DFT results

PBEsol predicts that Be2CuGaTe4 (space group I-42m) has an ε(0) of 11. PBEsol gives Cl2 Mg1 (space group I-42d) an ε(0) of 4. r²SCAN predicts that O5 Sc2 Sr2 (space group C2/m) (at a pressure of 5 GPa) has an ε(0) of 15. PBEsol predicts that In1 Li1 Pd1 Ti1 (space group F-43m) (remark: doubtful) has an ε(0) of 33. PBEsol predicts that Be6 O1 S5 (space group P31m) ((0001) plane strained biaxially by +0.8%) has an ε(0) of 8. PBEsol predicts that Ca1 S4 Zn3 (space group Amm2) has an ε(0) of 9. PBEsol gives H2 Rb1 Si1 (space group C2) an ε(0) of 6. PBEsol gives ordered Al0.5InGa0.5O3 (space group P-6m2) an ε(0) of 12. r²SCAN predicts that As1 Ba1 Br1 Mg1 (space group P4/nmm) has an ε(0) of 17. r²SCAN gives beta-Ge3N4 (space group P63/m) an ε(0) of 9. Experimentally, Ge3N4 (phase not stated) has a static permittivity of 6.5 (film). r²SCAN predicts that Al3 As5 B2 (space group I-4m2) (remark: doubtful) has an ε(0) of 11. PBEsol predicts that Be1 Li2 S4 Sn1 (space group I-4) has an ε(0) of 8. r²SCAN gives LiNbO3-type MgTiO3 (space group R3c) (+2% [11-20] uniaxial strain) an ε(0) of 23. Experimentally, unstrained MgTiO3 (R-3) has a static permittivity of 17.3 (ceramic, microwave, near 10 GHz; sintered at 1350 C from mechanically activated powder). BLYP gives Ca3 Ge1 O5 (space group P-43m) an ε(0) of 16. PBEsol predicts that Al2PBi (space group I-42d) (remark: doubtful) has an ε(0) of 15. r2SCAN+D3(BJ) gives In2 S2 Se1 (space group I4_1md) an ε(0) of 8. r²SCAN gives Cd1 Te3 Zn2 (space group Cc) an ε(0) of 11. PBEsol gives Ca3 Ga2 O6 (space group I4/mmm) (at a pressure of 3 GPa) an ε(0) of 45. PBEsol gives Lu1 S4 Ta1 (space group P2/c) (remark: doubtful) an ε(0) of 24. PBEsol predicts that ordered Ga0.75Al0.25P0.5As0.5 (space group R3m) (+3% (11-20) biaxial strain, out-of-plane dimension fixed) (remark: doubtful) has an ε(0) of 14. r2SCAN+D3(BJ)-ATM gives Ba2 Br5 Sb1 Sr2 (space group Immm) an ε(0) of 8. PBEsol gives Ge3 O2 Se4 (space group P1) ((010) plane strained biaxially by +2.4%) an ε(0) of 14. r²SCAN predicts that Ba1 F6 Si1 (space group Fm-3m) has an ε(0) of 4. r²SCAN predicts that Li1 Na2 O3 (space group Cm) has an ε(0) of 5.